Compound	Case	Method	Mean distance from B to 3 Si neighbours (for the defect's B, 64-site cell, one k-point) [Å]
silicon-I	B–Te defect pair (B(Si)–Te(Si)), charge +1, C3v symmetry	RPBE at r2SCAN's lattice	2.081